DFT results

| formula | space group | method | result | experiment |
|---|---|---|---|---|
| BaSrZr₂O₆ | Fm3̄m, no. 225 | PBEsol | ρ 5.821 g cm⁻³; average distance from each atom to its closest neighbor 2.250 angstrom; a-axis length 8.313 angstrom; mean Zr-site bond distance (CN = 6) 2.078 angstrom | - |
| PbSi7C8 | P3m1 | PBEsol | ρ 4.634 g cm⁻³; average distance from each atom to its closest neighbor 1.899 angstrom; a-axis length 3.152 angstrom; lattice constant c 20.82 angstrom; mean Pb-site bond distance (CN = 4) 2.157 angstrom | - |
| VCuI₂H | P2/m, no. 10 | PBEsol | ρ 5.994 g cm⁻³; average distance from each atom to its closest neighbor 2.356 angstrom; a-axis length 3.712 angstrom; b-axis lattice constant 3.711 angstrom; lattice constant c 7.577 angstrom; β (conventional cell) 101.4 ° | - |
| CSi₂ | P3m1, no. 156 | PBE | ρ 2.921 g cm⁻³; average distance from each atom to its closest neighbor 1.970 angstrom; a-axis length 3.225 angstrom; lattice constant c 8.606 angstrom; mean C-site bond distance (CN = 4) 1.940 angstrom | - |
| MoReS₄ | P6̄m2, no. 187 | rVV10 | ρ 6.138 g cm⁻³; average distance from each atom to its closest neighbor 2.431 angstrom; a-axis length 3.240 angstrom; lattice constant c 12.21 angstrom; mean S-site bond distance (CN = 3) 2.431 angstrom | - |
| ZrSi₂CGe₂ | Imm2, no. 44 | r2SCAN | ρ 4.361 g cm⁻³; average distance from each atom to its closest neighbor 2.110 angstrom; a-axis length 3.856 angstrom; b-axis lattice constant 11.00 angstrom; lattice constant c 5.471 angstrom; mean Zr-site bond distance (CN = 2) 2.204 angstrom | - |
| In4AlN3Sb2 | R3m | PBE | ρ 6.317 g cm⁻³; average distance from each atom to its closest neighbor 2.354 angstrom; a-axis length 3.355 angstrom; lattice constant c 62.42 angstrom; mean Sb-site bond distance (CN = 4) 3.269 angstrom | - |
| defect chalcopyrite ZnGa2S4 | I-4 | PBEsol | ρ 3.880 g cm⁻³; average distance from each atom to its closest neighbor 2.290 angstrom; a-axis length 5.255 angstrom; lattice constant c 10.32 angstrom; mean S-site bond distance (CN = 3) 2.299 angstrom | density 3.8 g/cm³ (defect chalcopyrite, structure assignment uncertain), a = 5.274, c = 10.44 Å (defect chalcopyrite, 298 K, structure uncertain) |
| In₂Ga₂NAs₃ | Pm, no. 6 | PBEsol | ρ 5.799 g cm⁻³; average distance from each atom to its closest neighbor 2.291 angstrom; a-axis length 6.529 angstrom; b-axis lattice constant 3.867 angstrom; lattice constant c 6.895 angstrom; β (conventional cell) 91.09 ° | - |
| Tl₄As₃ | R3̄m, no. 166 | PBEsol | ρ 9.727 g cm⁻³; average distance from each atom to its closest neighbor 2.875 angstrom; a-axis length 4.146 angstrom; lattice constant c 35.86 angstrom; average Tl-site bond length (first coordination sphere) 2.891 angstrom | - |
| ZnAl | Pm-3m | PBE | ρ 4.693 g cm⁻³; average distance from each atom to its closest neighbor 2.769 angstrom; a-axis length 3.197 angstrom; minimum nearest-neighbour distance for Zn 2.769 angstrom | - |
| SnGeSi2S8 | P3 | r2SCAN | ρ 2.244 g cm⁻³; average distance from each atom to its closest neighbor 2.150 angstrom; a-axis length 6.126 angstrom; lattice constant c 11.47 angstrom; average S-site bond length (first coordination sphere) 2.162 angstrom | - |
| HgZn3S2Se2 | P3m1 | PBE | ρ 5.490 g cm⁻³; average distance from each atom to its closest neighbor 2.442 angstrom; a-axis length 4.019 angstrom; lattice constant c 13.38 angstrom; mean Hg-site bond distance (CN = 4) 2.616 angstrom | - |
| NbSi | Cmmm, no. 65 | LDA | ρ 6.602 g cm⁻³; average distance from each atom to its closest neighbor 2.572 angstrom; a-axis length 3.495 angstrom; b-axis lattice constant 4.615 angstrom; lattice constant c 3.774 angstrom; mean Nb-site bond distance (CN = 12) 2.816 angstrom | - |
| Ga₄As | P4̄3m, no. 215 | rev-vdW-DF2 | ρ 5.318 g cm⁻³; average distance from each atom to its closest neighbor 2.515 angstrom; a-axis length 4.798 angstrom; mean As-site bond distance (CN = 4) 2.515 angstrom | - |
| CaHg₂P₂ | I4/mmm, no. 139 | PBE+D3(BJ) | ρ 7.498 g cm⁻³; average distance from each atom to its closest neighbor 2.633 angstrom; a-axis length 4.101 angstrom; lattice constant c 13.25 angstrom; average P-site bond length (first coordination sphere) 2.138 angstrom | - |